First-principles data

Calculations on ZrS [P4/nmm] (-1% uniaxial strain along [100]) with DFT (PBEsol) yield a mean density of states in a window of roughly ±0.2 eV centred on E_F of 0.660 states/eV per atom, an average band velocity magnitude at E_F of 4.999 10⁵ m/s, a ΔE vs. the undeformed cell of 0.376 meV atom⁻¹ and a uniaxial stress (tension positive) of -0.828 GPa. With LAK, we obtain for tetragonal CrB (under an applied pressure of 15 GPa) a mean density of states in a window of roughly ±0.2 eV centred on E_F of 0.451 states/eV per atom. With r²SCAN+rVV10, we obtain for NbTaPdTe6 [Cm] a mean density of states in a window of roughly ±0.2 eV centred on E_F of 0.262 states/eV per atom. Calculations on Au3Pt5 [R-3m] with DFT-LDA (remark: doubtful) yield a mean density of states in a window of roughly ±0.2 eV centred on E_F of 0.842 states/eV per atom. Calculations on Zn2Si [Fm-3m] with LAK yield a mean density of states in a window of roughly ±0.2 eV centred on E_F of 0.181 states/eV per atom and an average band velocity magnitude at E_F of 9.633 10⁵ m/s. Calculations on CuAuSr2P2 [P-6m2] with MS0 yield a mean density of states in a window of roughly ±0.2 eV centred on E_F of 0.148 states/eV per atom. Calculations on AgSr5 [P4/mmm] (under biaxial strain of -1% in the (100) plane) with TM yield a mean density of states in a window of roughly ±0.2 eV centred on E_F of 1.140 states/eV per atom. Calculations on Au5Y2P2 [P4/mmm] with DFT (PBEsol) yield a mean density of states in a window of roughly ±0.2 eV centred on E_F of 0.464 states/eV per atom. Calculations on Al3Ni2Ru [P-3m1] with hybrid DFT (HSE06) yield a mean density of states in a window of roughly ±0.2 eV centred on E_F of 0.351 states/eV per atom. Calculations on Ir6AgPt [P4/mmm] with DFT (r2SCAN) yield a mean density of states in a window of roughly ±0.2 eV centred on E_F of 1.443 states/eV per atom, an arithmetic mean of the Voigt and Reuss shear moduli of 134.3 GPa, an isotropic Young's modulus in the Voigt–Reuss–Hill (VRH) scheme of 352.8 GPa, a single-crystal elastic constant C11 of 460.6 GPa, a single-crystal elastic constant C12 of 243.5 GPa and a single-crystal elastic constant C13 of 241.2 GPa. Calculations on MoHf4C2N3 [I4mm] with OFR2 yield a mean density of states in a window of roughly ±0.2 eV centred on E_F of 0.371 states/eV per atom. Calculations on Au2Rh3IrLa4 [Cm] with DFT (PBEsol) yield a mean density of states in a window of roughly ±0.2 eV centred on E_F of 0.655 states/eV per atom.